First-principles data

Q: What does r²SCAN give for trigonal HgMnPoO6 in P312, No. 149?
A: The me* (DOS) is 0.34 m_0, the effective density of states in the conduction band at room temperature is 4.9e+18 cm⁻³, the energy distance to the next-lowest conduction band with the same spin orientation is 1.17 eV, the valence-band hole effective mass is 1.6 m_0, the mdh* is 2.5 m_0 and the NV (300 K) is 9.8e+19 cm⁻³.

Q: What does r²SCAN give for rhombohedral Na4LaSc3Se8 in R-3m, No. 166?
A: The me* (DOS) is 1.5 m_0, the effective density of states in the conduction band at room temperature is 4.6e+19 cm⁻³, the energy difference between the first and second conduction bands is 0.00 eV, the valence-band hole effective mass is 0.77 m_0, the mdh* is 1.7 m_0 and the NV (300 K) is 5.4e+19 cm⁻³.

Task: estimate the r²SCAN result for monoclinic LiMg2ScS4 in P2/m, No. 10.
Answer: me* (DOS) 1.1 m_0, effective density of states in the conduction band at room temperature 2.9e+19 cm⁻³, energy difference between the first and second conduction bands 1.34 eV, valence-band hole effective mass 0.97 m_0, mdh* 1.5 m_0 and NV (300 K) 4.7e+19 cm⁻³

Task: estimate the r2SCAN+rVV10 result for LiTl2TbCl6 in P21/c.
Answer: me* (DOS) 0.80 m_0, effective density of states in the conduction band at room temperature 1.8e+19 cm⁻³, energy difference between the first and second conduction bands 0.00 eV, valence-band hole effective mass 1.8 m_0, mdh* 3.0 m_0 and NV (300 K) 1.3e+20 cm⁻³

Task: estimate the r²SCAN result for orthorhombic MgTi2O5 (magnesium dititanate) in Cmcm, No. 63.
Answer: me* (DOS) 2.9 m_0, effective density of states in the conduction band at room temperature 1.3e+20 cm⁻³, energy difference between the first and second conduction bands 0.30 eV, valence-band hole effective mass 2.1 m_0, mdh* 3.5 m_0 and NV (300 K) 1.7e+20 cm⁻³

Q: What does r2SCAN+U give for Cr2(PO4)Br in P21/c?
A: The me* (DOS) is 13 m_0, the effective density of states in the conduction band at room temperature is 1.1e+21 cm⁻³, the energy distance to the next-lowest conduction band with the same spin orientation is 0.00 eV, the mdh* is 16 m_0, the NV (300 K) is 1.6e+21 cm⁻³ and the energy offset ΔE to the next same-spin valence band is 0.00 eV.

Q: What does r2SCAN+rVV10 give for monoclinic C5H7Br3N2 in P2_1/c, No. 14?
A: The me* (DOS) is 5.6 m_0, the effective density of states in the conduction band at room temperature is 3.3e+20 cm⁻³, the energy difference between the first and second conduction bands is 0.00 eV, the valence-band hole effective mass is 14 m_0, the mdh* is 13 m_0 and the NV (300 K) is 1.1e+21 cm⁻³.

Q: What does r²SCAN give for tetragonal La2Cd2SbPO2 in P4mm, No. 99?
A: The me* (DOS) is 0.57 m_0, the effective density of states in the conduction band at room temperature is 1.1e+19 cm⁻³, the energy difference between the first and second conduction bands is 0.00 eV, the valence-band hole effective mass is 0.38 m_0, the mdh* is 1.8 m_0 and the NV (300 K) is 6e+19 cm⁻³.

Task: estimate the r2SCAN+rVV10 result for Cu2MnSnTe3S in Cm.
Answer: me* (DOS) 0.20 m_0, effective density of states in the conduction band at room temperature 2.3e+18 cm⁻³, energy distance to the next-lowest conduction band with the same spin orientation 0.82 eV, valence-band hole effective mass 0.69 m_0, mdh* 1.3 m_0 and NV (300 K) 3.8e+19 cm⁻³

Q: What does r2SCAN+U give for triclinic Bi2MnInO6 in P1, No. 1?
A: The me* (DOS) is 1.6 m_0, the effective density of states in the conduction band at room temperature is 5e+19 cm⁻³, the energy distance to the next-lowest conduction band with the same spin orientation is 1.70 eV, the energy distance to the bottom of the conduction band of opposite spin is 1.18 eV, the valence-band hole effective mass is 1.9 m_0 and the mdh* is 1.5 m_0.

Q: What does r2SCAN+U give for rhombohedral Ni2CrTi3(PO4)6 in R3, No. 146?
A: The me* (DOS) is 7.6 m_0, the effective density of states in the conduction band at room temperature is 5.2e+20 cm⁻³, the energy distance to the next-lowest conduction band with the same spin orientation is 0.14 eV, the energy distance to the bottom of the conduction band of opposite spin is 0.19 eV, the mdh* is 12 m_0 and the NV (300 K) is 1.1e+21 cm⁻³.

Q: What does r²SCAN give for trigonal Na2ThP2 in P-3m1, No. 164?
A: The me* (DOS) is 2.7 m_0, the effective density of states in the conduction band at room temperature is 1.1e+20 cm⁻³, the energy difference between the first and second conduction bands is 0.74 eV, the valence-band hole effective mass is 1.2 m_0, the mdh* is 6.4 m_0 and the NV (300 K) is 4.1e+20 cm⁻³.

Task: estimate the r2SCAN+rVV10 result for triclinic C10H3Br2Cl2IN2 in P1, No. 1.
Answer: me* (DOS) 9.6 m_0, effective density of states in the conduction band at room temperature 7.5e+20 cm⁻³, energy difference between the first and second conduction bands 0.03 eV, valence-band hole effective mass 16 m_0, mdh* 11 m_0 and NV (300 K) 9.6e+20 cm⁻³

Q: What does r2SCAN+rVV10 give for Cs3Pb2PaTe6 in C2/m?
A: The me* (DOS) is 22 m_0, the effective density of states in the conduction band at room temperature is 2.6e+21 cm⁻³, the energy difference between the first and second conduction bands is 0.09 eV, the valence-band hole effective mass is 1.0 m_0, the mdh* is 2.2 m_0 and the NV (300 K) is 8.4e+19 cm⁻³.

Q: What does r²SCAN give for monoclinic LiBa3Pu2O9 in Cm, No. 8?
A: The me* (DOS) is 8.5 m_0, the effective density of states in the conduction band at room temperature is 6.2e+20 cm⁻³, the energy distance to the next-lowest conduction band with the same spin orientation is 0.02 eV, the energy distance to the bottom of the conduction band of opposite spin is 0.35 eV, the valence-band hole effective mass is 12 m_0 and the mdh* is 7.6 m_0.

Q: What does r2SCAN+rVV10 give for C14H14O7Zn in P21?
A: The me* (DOS) is 4.5 m_0, the effective density of states in the conduction band at room temperature is 2.4e+20 cm⁻³, the energy difference between the first and second conduction bands is 0.08 eV, the valence-band hole effective mass is 4.5 m_0, the mdh* is 4.0 m_0 and the NV (300 K) is 2e+20 cm⁻³.

Task: estimate the r²SCAN result for orthorhombic SrZnF4 in Cmc2_1, No. 36.
Answer: me* (DOS) 0.54 m_0, effective density of states in the conduction band at room temperature 1e+19 cm⁻³, energy difference between the first and second conduction bands 2.59 eV, valence-band hole effective mass 2.3 m_0, mdh* 9.4 m_0 and NV (300 K) 7.2e+20 cm⁻³

Q: What does r²SCAN give for rhombohedral CuInS2 (copper indium sulfide) in R3m, No. 160?
A: The me* (DOS) is 0.11 m_0, the effective density of states in the conduction band at room temperature is 9.6e+17 cm⁻³, the energy difference between the first and second conduction bands is 1.99 eV, the valence-band hole effective mass is 0.97 m_0, the mdh* is 3.2 m_0 and the NV (300 K) is 1.4e+20 cm⁻³.
In experiments on CuInS2 (roquesite, I-42d), the hole mass is 1.3 m_e (Hall effect).

Task: estimate the r²SCAN result for monoclinic Zn4V2O9 in P2_1, No. 4.
Answer: me* (DOS) 5.3 m_0, effective density of states in the conduction band at room temperature 3.1e+20 cm⁻³, energy difference between the first and second conduction bands 0.11 eV, valence-band hole effective mass 3.1 m_0, mdh* 5.9 m_0 and NV (300 K) 3.6e+20 cm⁻³

Q: What does r²SCAN give for MnTiVSe4 in Cm?
A: The me* (DOS) is 3.7 m_0, the effective density of states in the conduction band at room temperature is 1.8e+20 cm⁻³, the energy distance to the next-lowest conduction band with the same spin orientation is 0.48 eV, the valence-band hole effective mass is 2.9 m_0, the mdh* is 4.5 m_0 and the NV (300 K) is 2.4e+20 cm⁻³.

Task: estimate the r²SCAN result for hexagonal CaS (calcium sulphide) in P6_3/mmc, No. 194.
Answer: me* (DOS) 1.3 m_0, effective density of states in the conduction band at room temperature 3.9e+19 cm⁻³, energy difference between the first and second conduction bands 1.49 eV, valence-band hole effective mass 0.81 m_0, mdh* 1.2 m_0 and NV (300 K) 3.5e+19 cm⁻³

Task: estimate the r2SCAN+rVV10 result for orthorhombic BaLa2S4 in Cmcm, No. 63.
Answer: me* (DOS) 0.75 m_0, effective density of states in the conduction band at room temperature 1.6e+19 cm⁻³, energy difference between the first and second conduction bands 0.08 eV, valence-band hole effective mass 2.0 m_0, mdh* 4.1 m_0 and NV (300 K) 2e+20 cm⁻³

Q: What does r²SCAN give for orthorhombic TlZnRhF6 in Imma, No. 74?
A: The me* (DOS) is 4.3 m_0, the effective density of states in the conduction band at room temperature is 2.2e+20 cm⁻³, the energy difference between the first and second conduction bands is 0.65 eV, the valence-band hole effective mass is 5.4 m_0, the mdh* is 13 m_0 and the NV (300 K) is 1.1e+21 cm⁻³.

Task: estimate the r2SCAN+rVV10 result for Ba2P3 in P21/c.
Answer: me* (DOS) 3.6 m_0, effective density of states in the conduction band at room temperature 1.7e+20 cm⁻³, energy difference between the first and second conduction bands 0.00 eV, valence-band hole effective mass 1.5 m_0, mdh* 1.4 m_0 and NV (300 K) 4.3e+19 cm⁻³

Task: estimate the r2SCAN+rVV10 result for monoclinic LaIn2AlS6 in C2/c, No. 15.
Answer: me* (DOS) 1.3 m_0, effective density of states in the conduction band at room temperature 3.7e+19 cm⁻³, energy difference between the first and second conduction bands 0.08 eV, valence-band hole effective mass 1.5 m_0, mdh* 2.1 m_0 and NV (300 K) 7.6e+19 cm⁻³

Q: What does r2SCAN+rVV10 give for orthorhombic Bi3GaTe6 in Cmc2_1, No. 36?
A: The me* (DOS) is 0.69 m_0, the effective density of states in the conduction band at room temperature is 1.4e+19 cm⁻³, the energy difference between the first and second conduction bands is 0.00 eV, the valence-band hole effective mass is 0.48 m_0, the mdh* is 1.3 m_0 and the NV (300 K) is 3.6e+19 cm⁻³.

Task: estimate the r²SCAN result for Rb2CeNpN4 in P2/m.
Answer: me* (DOS) 5.5 m_0, effective density of states in the conduction band at room temperature 3.3e+20 cm⁻³, energy distance to the next-lowest conduction band with the same spin orientation 0.00 eV, valence-band hole effective mass 2.1 m_0, mdh* 2.2 m_0 and NV (300 K) 8e+19 cm⁻³

Q: What does r²SCAN give for rhombohedral Rb2PbBe2F8 in R-3m, No. 166?
A: The me* (DOS) is 3.3 m_0, the effective density of states in the conduction band at room temperature is 1.5e+20 cm⁻³, the energy difference between the first and second conduction bands is 0.79 eV, the valence-band hole effective mass is 5.9 m_0, the mdh* is 14 m_0 and the NV (300 K) is 1.3e+21 cm⁻³.

Q: What does r²SCAN give for monoclinic Ca2N2S in C2/c, No. 15?
A: The me* (DOS) is 2.0 m_0, the effective density of states in the conduction band at room temperature is 7.2e+19 cm⁻³, the energy distance to the next-lowest conduction band with the same spin orientation is 0.02 eV, the valence-band hole effective mass is 2.3 m_0, the mdh* is 4.0 m_0 and the NV (300 K) is 2e+20 cm⁻³.

Q: What does r²SCAN give for monoclinic BaV2SiO8 in C2/m, No. 12?
A: The me* (DOS) is 4.0 m_0, the effective density of states in the conduction band at room temperature is 2e+20 cm⁻³, the energy difference between the first and second conduction bands is 0.14 eV, the valence-band hole effective mass is 2.7 m_0, the mdh* is 4.0 m_0 and the NV (300 K) is 2e+20 cm⁻³.

Q: What does r2SCAN+rVV10 give for monoclinic LaEuI4 in C2/c, No. 15?
A: The me* (DOS) is 2.4 m_0, the effective density of states in the conduction band at room temperature is 9.5e+19 cm⁻³, the energy distance to the next-lowest conduction band with the same spin orientation is 0.00 eV, the valence-band hole effective mass is 0.36 m_0, the mdh* is 2.0 m_0 and the NV (300 K) is 7.2e+19 cm⁻³.

Q: What does r²SCAN give for Tl2PtF5 in Immm?
A: The me* (DOS) is 6.9 m_0, the effective density of states in the conduction band at room temperature is 4.6e+20 cm⁻³, the energy distance to the next-lowest conduction band with the same spin orientation is 0.45 eV, the valence-band hole effective mass is 0.39 m_0, the mdh* is 7.1 m_0 and the NV (300 K) is 4.8e+20 cm⁻³.